Simulation summary

crystal	symmetry	case	experiment	theory	result
SrCd2F6	No. 162	-	-	r²SCAN	theoretical smallest direct gap 5.050 eV
CaAl2B2O7	No. 155	external pressure of 8 GPa	-	HSE06	theoretical smallest direct gap 6.754 eV
LiSc2NbO6	No. 146	+4.5% (0001) biaxial strain	-	PBEsol0+SOC	theoretical smallest direct gap 5.946 eV; energy relative to the unstrained cell 45.54 meV/atom; mean in-plane stress, positive in tension 13.70 GPa
InGeS3	No. 162	-	-	evGW@r2SCAN	theoretical smallest direct gap 3.087 eV
Ag2S	No. 63	-	Ag2S (P21/c): band gap = 1.1 eV	GW (G0W0@r2SCAN)	theoretical smallest direct gap 1.921 eV
Cd3Al2Te6	No. 146	-	-	LDA	theoretical smallest direct gap 1.282 eV
Sr2Mg3O5	No. 71	[001] axis strained uniaxially by +0.8%	-	rVV10	theoretical smallest direct gap 1.763 eV
high-pressure orthorhombic FeP4	-	-	FeP4 (monoclinic, P21/c): band gap = 0.32 eV (300 K, thermal gap, twice the resistivity activation energy, resistivity vs temperature)	DD-RSH-CAM	theoretical smallest direct gap 1.777 eV